Simulation summary

Ga2O3 in the amorphous phase, Ga atom (bonded to 5 O; 3.14 Å from the defect) at an O vacancy holding two H (charge 0; as two H on metals; the missing O was bonded to 3 Ga; nearest metals Ga at 1.6 Å, Ga at 2.0 Å, Ga at 2.1 Å, Ga at 3.0 Å and Ga at 3.6 Å)
functional: LAK on r2SCAN geometries
remark: such values missed their lab check; a learned potential made the glass
⁷¹Ga NMR quadrupolar coupling parameter C_Q: 19.3 MHz

In-Ga-Zn oxide (amorphous, 3:1:1 metal atomic ratio), O atom (bonded to 3 In and 1 Ga; 3.99 Å from the defect) at an O vacancy holding one H (charge +1; as H on metal; the missing O was bonded to 2 In and 1 Ga; nearest metals Ga at 1.8 Å, In at 2.1 Å, In at 2.6 Å, In at 3.2 Å and In at 3.7 Å)
functional: LAK on r2SCAN geometries
remark: such values missed their lab check; a learned potential made the glass
¹⁷O quadrupolar coupling constant C_Q: -1.98 MHz

chd adsorbed on Mo(110) precovered with 1.7 PhEt per nm², 1.75 nm² cell, PhEt: ethylbenzene, chd: 1,3-cyclohexadiene
functional: optB88-vdW//rev-vdW-DF2
remark: the same calculation in rev-vdW-DF2 missed its lab check on clean surfaces; the search may have missed a lower arrangement of the layer
adsorption energy ΔE_ads (exothermic negative): -2.12 eV

the gas-phase abstraction SiCl(CH3)3 + NH2 → SiCl(CH2)(CH3)2 + NH3
functional: PW6B95-D3(BJ)//ωB97X-D3(BJ)
remark: the same calculation in ωB97M-V missed its lab check on activation energies
Δ‡H at 298 K (doublet PES, referenced to separated reactants): 24.5 kJ mol⁻¹

Cu (Fm-3m), cleavage through a sheet of Li on Cu sites in the (100) plane, 3.92 Li per nm² or 1 per 4 primitive cells of the plane, neutral cell, cut between atomic planes 1.79 Å apart
functional: r2SCAN
unrelaxed separation energy at an opening displacement of 2.2 Å: 2.876 J m⁻²
rigid separation energy in the large-separation limit: 3.224 J m⁻²

CF2 on hydroxylated α-Al2O3 (1-102) with 4.1 on-top OH and 4.1 bridging OH groups per nm², molecular adsorption, coverage 0.82 nm⁻²
functional: r2SCAN+rVV10
remark: at best metastable, as a reacted form is lower in r2SCAN+rVV10
closest bonding distance of adsorbate C to surface Al: 2.14 angstrom
closest bonding distance of adsorbate C to surface O: 1.51 angstrom
min. d(H···F), H-bond with surface O-H as the donor: 2.17 angstrom
largest change in carbon-fluorine bond length on adsorption: 0.070 angstrom

cubic C (Fd-3m), O-vacancy complex (OC–VC), M_tot = 3 μ_B at q = -1, M_tot = 2 μ_B at q = -2
functional: r2SCAN
remark: the spin is unsure; such energies were too low in their lab check
vertical photoionization energy for electron emission from charge state -2: 0.25 eV
vertical emission energy for radiative hole capture at charge state -2: 4.11 eV

initially clean β-Si3N4(10-10) surface after adsorption of 6.8 HBr molecules per nm², 1.32 nm² slab cell
functional: r2SCAN+rVV10
remark: a rebuilt layer, which a real surface needn't reach
broken back-bond count per simulation cell: 6

metal–ferroelectric–metal stack (P4mm PbZr0.5Ti0.5O3 (001) film, IrO2 (101) electrodes with O termination, short-circuited), 11 cation planes thick, ending in (Zr,Ti)O2, ordered alloy, rutile IrO2 strained to fit the film, abrupt single-domain model
functional: r2SCAN+rVV10
remark: not checked against measurements; the electrode is strained by up to 5.9%; an electrode reconstructed
electric field across the film thickness (negative when opposing the polarisation): -5.4 MV/cm

F-43m InSb containing 4.5×10²⁰ cm⁻³ of Bi_Sb defects (3.12% of Sb sites), periodically arranged neutral impurities, cell dimensions from r2SCAN+rVV10 for the undoped crystal, no spin-orbit interaction
functional: TASK on r2SCAN geometries
remark: not checked against measurements
electron–dopant scattering potential (rms matrix element × cell volume) for states 0.83 Å⁻¹ apart and 0.74 eV from the band edge: 25 eV Å³

fully OH-capped 4H-SiC(0001) surface, one OH per topmost Si, ordered monolayer of the aminosilane C10H17NSi (O-H* + R-SiMe2(NMe2) → O-SiMe2R* + HNMe2, R = phenyl), 2.44 × 10¹⁴ molecules/cm², 1 per cell
functional: rev-vdW-DF2
remark: this kind of calculation missed its lab check; on the hexagonally stacked one of this polytype's two terraces; such tilts were far too large
chain tilt angle from the surface normal: 45 deg

In-Ga-Zn oxide (amorphous, 1:3:2 metal atomic ratio), Ga atom (with a share of the trapped electrons; neighbours O at 1.87, 1.92 and 1.93 Å; nearest metal Ga at 2.50 Å; 1.6 Å from the defect) at an O vacancy with one H 2.2 Å away (charge -1; as H on metal; the missing O was bonded to 3 Ga; the metals nearest to the vacant site are Ga at 1.6 Å, Ga at 1.6 Å, Ga at 2.5 Å, Ga at 3.2 Å and Ga at 3.3 Å)
functional: r2SCAN
remark: a learned potential made the glass; metals trap two of the electrons, and in HSE06 such forms are almost never as stable as charge +1
s-electron gain inside the atomic sphere vs. the same atom with no defect: 0.11

a-GaZnO (Ga:Zn = 2:1), O atom (bonded to 3 Ga; 3.37 Å from the defect) at interstitial H (charge -1; as a hydroxyl; nearest metals Ga at 2.4 Å, Zn at 2.7 Å, Ga at 2.7 Å, Ga at 3.0 Å and Zn at 3.1 Å)
functional: r2SCAN
remark: such values missed their lab check; a learned potential made the glass; metals trap two of the electrons
¹⁷O quadrupolar coupling constant C_Q: 5.70 MHz
quadrupolar asymmetry parameter η_Q: 0.27

In-Ga-Zn oxide (amorphous, 3:2:1 metal atomic ratio), O atom (neighbours In at 2.08 Å (which has 4 O), In at 2.10 Å (6 O), In at 2.11 Å (5 O), In at 2.23 Å (6 O); 2.82 Å from the defect) at an O vacancy (charge +2; the missing O was bonded to 4 In; nearest metals In at 2.4 Å, In at 2.6 Å, In at 2.6 Å, In at 2.7 Å and Ga at 3.8 Å)
functional: r2SCAN with half a core hole
remark: such values missed their lab check; a learned potential made the glass
change in oxygen K-edge X-ray absorption onset energy from that of the same atom without the defect: -0.08 eV
shift of the intensity-weighted mean energy of the O K-edge absorption vs. the same atom with the defect absent: -0.08 eV

one W atom on free-standing monolayer 1T-TiS2 with one S vacancy in the upper face
functional: HSE06+rVV10 on r2SCAN+rVV10 geometries
remark: the same calculation in r2SCAN+rVV10 missed its lab check; a lower path may be missing
relative energy of the permeation transition state (reference: isolated atom): -4.03 eV
energy at the top of the pass-through path measured from the adatom state on the pristine monolayer: 1.25 eV

phosphorus outdiffusion at the rhodium (111) surface, 1.8 P·nm⁻², most stable 2.15–4.3 Å subsurface site → most stable surface site
functional: rev-vdW-DF2
remark: not checked against measurements; the saddle leads to a state with a displaced host atom
overall activation energy (no ZPE): 0.80 eV
zero-point energy correction to the barrier: -0.04 eV
attempt frequency ν_0 (T = 300 °C): 1e+13 s⁻¹